DFT results

Mg2Ga5 (I4/mmm) by r2SCAN meta-GGA → formation energy from the elements -0.14 eV per atom [measured: formation enthalpy = -69.3 kJ/mol (referred to solid Mg and solid Ga)]
LaAuZnIn (F-43m, cubic) by r2SCAN meta-GGA → interband imaginary permittivity ε″ at 3 eV 9.3, interband imaginary permittivity ε″ at 5 eV 6.6
NaCa2VF8 (Cmmm) by r²SCAN+U → 300 K effective density of valence-band states N_V 1.6e+21 cm^-3, spacing between the uppermost valence band and the next one of like spin 0.00 eV
Hf2AlBi3 (P-4m2) by r2SCAN meta-GGA → centre of gravity of the occupied Bi 6p states with respect to the Fermi energy -2.92 eV
CaYInCl6 (P-31c, trigonal) by r²SCAN+rVV10 → formation energy from the elements -2.34 eV per atom
LaY2Sn7 (Cmmm, orthorhombic) by r2SCAN meta-GGA → La 5d PDOS at E_F (states/eV/La atom) 0.38, La 4f PDOS at E_F (states/eV/La atom) 0.12, Y 4d PDOS at E_F (states/eV/Y atom) 0.43, Sn 5s PDOS at E_F (states/eV/Sn atom) 0.050, Sn 5p PDOS at E_F (states/eV/Sn atom) 0.27
Rh2AsO6 (Pnnm, orthorhombic) by r2SCAN meta-GGA → D(E_F) 0.41 per eV per atom
AgAl8 (I4/mmm, tetragonal) by r2SCAN meta-GGA → real part ε_1 of the complex permittivity for 633 nm light -39, imaginary dielectric function ε_2(633 nm) 30
ZrCu3Ge2 (C2/m, monoclinic) by r2SCAN meta-GGA → formation energy from the elements -0.28 eV per atom
CH3NH3C4H5O6 (P1) by r²SCAN+rVV10 → effective mass of holes at an angle of 7° to [101] 4.1 m0, effective mass of holes at an angle of 21° to [11−1] 7.0 m0, effective mass of holes at 18° to the ac-plane normal 29 m0
TlCe4S8 (C2/m, monoclinic) by r²SCAN+rVV10 → volume per atom 31.8 Å^3/atom
Ni6GaSe2 (I4mm, tetragonal) by r2SCAN meta-GGA → selenium 4p occupation number per atom 4.5, centre of gravity of the occupied Se 4p states with respect to the Fermi energy -5.17 eV
Cs2HgU3S8 (Cm, monoclinic) by r²SCAN+rVV10 → D(E_F) 0.14 per eV per atom
Y2FeAuC (P4/mmm, tetragonal) by r2SCAN meta-GGA → theoretical E_gap 0.00 eV
CuIr2O6 (P321, trigonal) by r²SCAN+U → magnetisation μ_0M 0.30 T, spin polarization of the density of states at the Fermi level 27 %
CaSc5In3 (P6_3/mcm, hexagonal) by r2SCAN meta-GGA → D(E_F) 0.67 per eV per atom
Sn4TeSe3 (Pm, monoclinic) by r²SCAN+rVV10 → effective hole mass parallel to b 0.21 m0, hole effective mass at 3° from the normal to the bc plane 0.78 m0, hole band mass in a direction inclined at 3° to [001] 6.6 m0
Mo2Ru5AlB2 (P4/mbm) by r2SCAN meta-GGA → reflectance (λ = 450 nm) 55 %, reflectance (λ = 550 nm) 57 %, reflectance (λ = 633 nm) 60 %, reflectance (λ = 650 nm) 60 %
Nb3SeI4Br3 (P3m1, trigonal) by r²SCAN+rVV10 → shortest Nb–Se distance 2.53 Å, shortest Nb–Br distance 2.57 Å, shortest Nb–I distance 2.90 Å
TaHTe2 (R3m) by r²SCAN+rVV10 → theoretical spin-orbit-corrected direct band-gap energy 1.71 eV
KNaScF5 (C2/c, monoclinic) by r2SCAN meta-GGA → electron effective mass at 14° from the c axis 0.99 m0, effective mass of conduction electrons along a direction inclined 14° to the reciprocal lattice vector a* 1.7 m0, m_e*[010] 1.8 m0
CsUVO6 (P2_1/c, monoclinic) by r2SCAN meta-GGA → shear modulus μ 21.3 GPa, Young's modulus E 54.2 GPa, transverse contraction ratio 0.27, density 5.42 g/cc, K 31.9 GPa, elastic anisotropy (universal index) 2.2 [measured: density = 5.51 g/cm³ (margaritasite)]
PbIn2UCl8 (P2/m, monoclinic) by r²SCAN+rVV10 shifted to the HSE06 gap → refractive index at 589 nm at 27° to the c axis 1.93, n_b(589 nm) 2.05, n(589 nm) at 39° from the a axis 2.18
SrAu10Sn (Pmmm, orthorhombic) by r2SCAN meta-GGA → first-neighbor distance r(Au–Au) 2.75 Å, shortest Au–Sn distance 3.04 Å, shortest Sr–Au distance 3.28 Å
Zr6AlSe2 (Pnnm, orthorhombic) by r2SCAN meta-GGA → volume per atom 20.8 Å^3/atom
PO2 (P2_1/m, monoclinic) by r²SCAN+rVV10 → phosphorus 3p occupation number per atom 1.4, phosphorus 3p band centre (filled states only, valence band top at zero) -5.68 eV, oxygen 2p occupation number per atom 4.8, oxygen 2p band centre (filled states only, valence band top at zero) -4.32 eV
TiRhAs (P-62m) by r2SCAN meta-GGA → formation energy from the elements -0.91 eV per atom
BiZnFeO5 (P2_1/c, monoclinic) by r²SCAN+U → total magnetic moment per atom 0.00 μB/atom
RhPtZnAl (P4mm) by r2SCAN meta-GGA → shortest Rh–Al distance 2.56 Å, shortest Rh–Zn distance 2.61 Å, shortest Pt–Al distance 2.62 Å
K3Ba2UO6 (C2/m) by r²SCAN+U → K/μ 2.01, longitudinal wave speed c_L 4.25 km/s, transverse sound velocity 2.33 km/s, average sound velocity 2.59 km/s, Θ_D 288 K, lower limit of lattice thermal conductivity 0.69 W/(m·K)
CeEr2YN4 (P2/m, monoclinic) by r2SCAN meta-GGA → shortest Er–N distance 2.43 Å, shortest Ce–N distance 2.46 Å, shortest Y–N distance 2.46 Å
Sr2CaNi9 (R-3m, rhombohedral) by r2SCAN meta-GGA → formation energy from the elements 0.00 eV per atom